Formula; Symmetry; System; Method; Result
ThCr4Al8; I4/mmm; Co substituting for Cr, 25% Co; vdW-DF-cx; "electronic DOS in a window of about ±0.4 eV centered on the Fermi energy 0.715 states/eV per atom; spin polarisation near the Fermi level -6.71 %; total spin moment ms of the cell 4.316 Bohr magnetons; largest on-site spin moment 2.214 Bohr magnetons"
Ge2Si4C; Cm; Ga substituting for Ge (next to 2 Ge and 2 Si), 25% Ga; r²SCAN; electronic DOS in a window of about ±0.4 eV centered on the Fermi energy 0.104 states/eV per atom
NiAs-type zirconium monotelluride; -; hafnium replacing zirconium, 1 in 18; revPBE; electronic DOS in a window of about ±0.4 eV centered on the Fermi energy 0.414 states/eV per atom
InAuCuLu; F-43m, cubic; -; GGA-PBEsol; "electronic DOS in a window of about ±0.4 eV centered on the Fermi energy 0.349 states/eV per atom; arithmetic mean of the Voigt and Reuss shear moduli 30.52 GPa; Hill Young's modulus EH 83.74 GPa; ω_max(Γ) of the simulation cell 131.9 cm^-1; Drude plasma energy ħω_p averaged over directions 5.532 eV; orientationally averaged ρλ figure of merit 12.91 10⁻¹⁶ Ω m²"
VTaC; P3m1, trigonal; boron replacing carbon, 1 in 9; GGA-PBE; electronic DOS in a window of about ±0.4 eV centered on the Fermi energy 0.551 states/eV per atom
ordered Hf0.5Ti0.5Si2; F222, orthorhombic; bismuth replacing silicon (14-fold site), 1 in 24; GGA-PBEsol; electronic DOS in a window of about ±0.4 eV centered on the Fermi energy 0.324 states/eV per atom
Pd2As; P31m, trigonal; silicon replacing arsenic (site 1 of 2), 1 in 9; r²SCAN+rVV10; electronic DOS in a window of about ±0.4 eV centered on the Fermi energy 0.462 states/eV per atom
ZnCu; R-3m, rhombohedral; -; revPBE; electronic DOS in a window of about ±0.4 eV centered on the Fermi energy 0.259 states/eV per atom
Al4Ni3Pt; R3, rhombohedral; -; r²SCAN; electronic DOS in a window of about ±0.4 eV centered on the Fermi energy 0.246 states/eV per atom
ordered Ta0.5Nb0.5Al3; C2/m, monoclinic; neutral missing aluminum atom (next to 8 Al, 3 Nb and 1 Ta), 24-atom cell; DFT-LDA; electronic DOS in a window of about ±0.4 eV centered on the Fermi energy 0.389 states/eV per atom
TaWS2Se2; P3m1; neutral W-on-Se antisite (next to 3 W), 24-atom cell; r²SCAN+rVV10; electronic DOS in a window of about ±0.4 eV centered on the Fermi energy 0.456 states/eV per atom
WCrB8; C2/m; neutral B vacancy (site 3 of 4), 30-atom cell; GGA-PBE; electronic DOS in a window of about ±0.4 eV centered on the Fermi energy 0.255 states/eV per atom
Al4RhRu3; Im-3m, cubic; copper replacing rhodium, 1 in 4; r²SCAN; electronic DOS in a window of about ±0.4 eV centered on the Fermi energy 0.600 states/eV per atom
FeI2; P-3m1; Ag substituting for Fe, 11.1% Ag; rev-vdW-DF2; "electronic DOS in a window of about ±0.4 eV centered on the Fermi energy 1.032 states/eV per atom; spin polarisation near the Fermi level -70.62 %; total spin moment ms of the cell 32.99 Bohr magnetons; largest on-site spin moment 3.399 Bohr magnetons"
AlTi6SiC4; P-6m2, hexagonal; -; DFT-LDA; electronic DOS in a window of about ±0.4 eV centered on the Fermi energy 0.318 states/eV per atom
Al2Ti4BC; P-3m1, trigonal; -; GGA-PBEsol; electronic DOS in a window of about ±0.4 eV centered on the Fermi energy 0.570 states/eV per atom